Computed values

An O atom (neighbours Zn at 1.95 Å (which has 4 O), In at 2.07 Å (5 O), In at 2.08 Å (4 O); 2.57 Å from the defect) at an O vacancy holding two H (charge 0; as two H on metals; the missing O was bonded to 2 In, 1 Ga and 1 Zn; nearest metals Ga at 1.7 Å, Zn at 2.0 Å, In at 2.2 Å, In at 2.6 Å and Zn at 3.3 Å) in a-InGaZnO4 (cooling rate 3 K/ps) was studied in r2SCAN ΔSCF (remark: not checked against measurements; a learned potential made the glass), where its O 1s chemical shift in binding energy, referenced to the average of all O sites in the defect-free film equals 0.08 eV.